Calculated properties

DFT (PBE) predicts that rhombohedral scandium indium nitride (ScInN2) in R-3m (+0.5% (0001) biaxial strain) has a total energy per atom referenced to zero strain of 0.697 meV atom⁻¹ and a ⟨σ_∥⟩ (tension positive) of 2.020 GPa.